First-principles data

r2SCAN+rVV10 shifted to the HSE06 gap run on Pb2DyUS6 (R3) finished: refractive index in the long-wavelength limit = 2.70, high-frequency dielectric constant ε_∞ = 7.26, refractive index at 589 nm = 2.98, birefringence Δn at long wavelengths = 0.095, birefringence Δn at 589 nm = 0.138, photon energy at which the direct absorption coefficient reaches 1 μm⁻¹ = 2.48 eV
DFT-r2SCAN run on Sr7Al13 (P-3m1) finished: L* value = 80, CIELAB red-green coordinate a* = -3, colour coordinate b* = -2, CIE 1976 a,b chroma = 3
DFT-r2SCAN run on ScZrRh6 (P6_3/mmc) finished: V_zz at the Sc nucleus = -0.12 ×10²¹ V/m², Sc-site field-gradient asymmetry parameter = 0.00, absolute value of the nuclear quadrupole coupling constant of scandium = 0.649 MHz, highest ν_NQR(Sc) = 0.139 MHz, V_zz at the Zr nucleus = -0.56 ×10²¹ V/m², Zr-site field-gradient asymmetry parameter = 0.00
DFT-r2SCAN run on Tb3Si2S8I (C2/c) finished: average volume of terbium atoms by Bader partitioning = 16.6 Å³, average volume of silicon atoms by Bader partitioning = 5.2 Å³, average volume of sulfur atoms by Bader partitioning = 26.8 Å³, average volume of iodine atoms by Bader partitioning = 42.4 Å³
DFT-r2SCAN run on Mg3Pt12Ga (P4/mmm) finished: reflectance (λ = 450 nm) = 65 %, reflectance (λ = 550 nm) = 67 %, reflectance (λ = 633 nm) = 59 %, reflectance (λ = 650 nm) = 59 %
DFT-r2SCAN run on ScZrRuGa (P4mm) finished: 3d-projected local density of states at the Fermi level per eV per scandium atom = 0.20, 4d-projected local density of states at the Fermi level per eV per zirconium atom = 0.43, 4d-projected local density of states at the Fermi level per eV per ruthenium atom = 0.34, 4s-projected local density of states at the Fermi level per eV per gallium atom = 0.065, 4p-projected local density of states at the Fermi level per eV per gallium atom = 0.15
DFT-r2SCAN run on Y2Cu2Ag (Cmmm) finished: average QTAIM charge of Y = 1.63 e, average QTAIM charge of Cu = -0.97 e, average QTAIM charge of Ag = -1.31 e
r2SCAN+U run on Ca2MgCr2O8·2H2O (P-1) finished: E_f = -2.1 eV atom⁻¹
r2SCAN+rVV10 run on Tl3LaSm2Te6 (C2/m) finished: effective mass of electrons along the crystallographic a axis = 0.43 m_0, m_e*[010] = 0.51 m_0, effective mass of electrons along the ab-plane normal = 2.9 m_0
DFT-r2SCAN run on Sc2TiPd3 (Cmmm) finished: average volume of scandium atoms by Bader partitioning = 11.2 Å³, average volume of titanium atoms by Bader partitioning = 10.1 Å³, average volume of palladium atoms by Bader partitioning = 23.8 Å³
DFT-r2SCAN run on Ti2MoGe (P4/mmm) finished: reflectance (λ = 450 nm) = 54 %, reflectance (λ = 550 nm) = 57 %, reflectance (λ = 633 nm) = 58 %, reflectance (λ = 650 nm) = 57 %
r2SCAN+rVV10 run on LiAuThTe3 (Cmcm) finished: Au 5d orbital occupancy per atom = 9.7, normalized first moment of the occupied Au 5d projected density of states about the VBM = -4.57 eV, Th 6d orbital occupancy per atom = 2.6, Th 5f orbital occupancy per atom = 0.6, normalized first moment of the occupied Th 5f projected density of states about the VBM = -1.56 eV, Te 5s orbital occupancy per atom = 1.8
DFT-r2SCAN run on Sc3Zr2Ag (P4/mmm) finished: ε_1 at 633 nm = -3.9, optical dielectric constant (imaginary part, 633 nm) = 17
DFT-HSE06 run on Ba4YPd3O12 (R-3m) finished: computed band gap in one spin channel = 3.67 eV
DFT-r2SCAN run on BiScNbO6 (P4_2nm) finished: 6s-projected local density of states at the Fermi level per eV per bismuth atom = 0.39, 6p-projected local density of states at the Fermi level per eV per bismuth atom = 0.020, 3d-projected local density of states at the Fermi level per eV per scandium atom = 0.049, 4d-projected local density of states at the Fermi level per eV per niobium atom = 0.17, 2p-projected local density of states at the Fermi level per eV per oxygen atom = 0.15
r2SCAN+rVV10 run on C14H20Se4 (P2_1/c) finished: m_e* = 3.00 m_0